Computed values

We ran r2SCAN on Ni1 Ru2 Zr3 in P4/mmm and found that its log moment slope with log volume is 2.19 and its hydrostatic bulk modulus is 172 GPa.